DFT results

According to r²SCAN+rVV10, CsNaSn2Sb2 in R-3m has a shear modulus of 16 GPa and a Young's modulus of 39 GPa. At the r2SCAN level, CdZn3Sb8O16 in P222 shows a shear modulus of 19 GPa and a Young's modulus of 47 GPa. At the r2SCAN level, Ti$_2$InC MAX phase shows a shear modulus of 107 GPa and a Young's modulus of 254 GPa. According to r2SCAN, Ga$_2$IrNb$_3$O$_{12}$ (gallium iridium niobium oxide) in #14 has a shear modulus of 96 GPa and a Young's modulus of 252 GPa. According to r2SCAN, filled skutterudite YFe$_4$P$_{12}$ has a shear modulus of 127 GPa and a Young's modulus of 303 GPa. According to r2SCAN, ordered Mn$_5$Ge$_{1.5}$Si$_{1.5}$ in #189 has a shear modulus of 76 GPa and a Young's modulus of 191 GPa. At the r2SCAN level, K$_7$Th$_6$F$_{31}$ (potassium thorium fluoride) in #146 shows a shear modulus of 22 GPa and a Young's modulus of 56 GPa. At the r2SCAN level, B3 Cs1 Se5 in #14 shows a shear modulus of 16 GPa and a Young's modulus of 40 GPa. According to r2SCAN, Be3 N2 O6 Si3 in #146 has a shear modulus of 107 GPa and a Young's modulus of 269 GPa. At the r²SCAN+U level, Mg$_4$WO$_5$ (magnesium tungsten oxide) in #87 shows a shear modulus of 99 GPa and a Young's modulus of 250 GPa. In experiments on AlAs (F-43m), the shear modulus is 42.4 GPa and the Young's modulus is 116 GPa. According to r2SCAN, 6H-aluminum arsenide in #186 has a shear modulus of 45 GPa and a Young's modulus of 112 GPa. According to PBEsol, the Li-Al compound LiAl$_3$ in #166 has a shear modulus of 26 GPa and a Young's modulus of 69 GPa. According to r²SCAN+rVV10, Ag2Sn2Ge3P6 in I-42m has a shear modulus of 33 GPa and a Young's modulus of 83 GPa. According to r2SCAN, MgCdSn$_2$P$_4$ (magnesium cadmium tin phosphide) in #82 has a shear modulus of 30 GPa and a Young's modulus of 79 GPa. According to r²SCAN+rVV10, Ge13 S3 Te10 in #146 has a shear modulus of 25 GPa and a Young's modulus of 61 GPa. According to r2SCAN, N2 O3 Ti3 in #63 has a shear modulus of 92 GPa and a Young's modulus of 238 GPa. According to r²SCAN+rVV10, Be1 Co1 S2 Sb1 in #29 has a shear modulus of 84 GPa and a Young's modulus of 201 GPa. When Mg2Sn (Fm-3m) is measured, the shear modulus is 34.2 GPa (Voigt average from measured stiffnesses). At the r2SCAN level, cubic magnesium stannide shows a shear modulus of 36 GPa and a Young's modulus of 87 GPa. At the r2SCAN level, Sc9Mo11Ge4Si12 in Pm shows a shear modulus of 104 GPa and a Young's modulus of 259 GPa. According to r²SCAN+rVV10, Ba2PdTiO5 in P4/mmm has a shear modulus of 85 GPa and a Young's modulus of 215 GPa. According to r²SCAN+rVV10, CdI (cadmium iodide) in #194 has a shear modulus of 8 GPa and a Young's modulus of 21 GPa. According to r2SCAN, Nb$_6$Si$_5$ (niobium silicide) in #72 has a shear modulus of 116 GPa and a Young's modulus of 290 GPa. At the r²SCAN+U+rVV10 level, nickel orthotitanate (Ni$_2$TiO$_4$) in #227 shows a shear modulus of 74 GPa and a Young's modulus of 198 GPa. At the r²SCAN+rVV10 level, As1 Ir1 Te1 in #198 shows a shear modulus of 104 GPa and a Young's modulus of 257 GPa. According to r2SCAN, Fe$_8$OsBe$_6$Si$_9$ (iron osmium beryllium silicide) in #65 has a shear modulus of 174 GPa and a Young's modulus of 418 GPa. At the r2SCAN level, delta-uranium trioxide shows a shear modulus of 66 GPa and a Young's modulus of 174 GPa. According to r2SCAN, Rb$_4$Pt$_3$S$_5$ (rubidium platinum sulfide) in #69 has a shear modulus of 13 GPa and a Young's modulus of 34 GPa. At the PBEsol level, IrGaGe (iridium gallium germanide) in #99 shows a shear modulus of 58 GPa and a Young's modulus of 155 GPa. At the r²SCAN+rVV10 level, Ag9 N1 O11 Si2 in #1 shows a shear modulus of 14 GPa and a Young's modulus of 41 GPa. According to r²SCAN+rVV10, Bi2Sb2Te3 in R-3m has a shear modulus of 22 GPa and a Young's modulus of 53 GPa. At the r2SCAN level, LiC$_5$ (lithium carbide) in #65 shows a shear modulus of 123 GPa and a Young's modulus of 295 GPa. At the r2SCAN level, Ca1 In1 Sc1 Sr1 Te4 in #10 shows a shear modulus of 22 GPa and a Young's modulus of 55 GPa.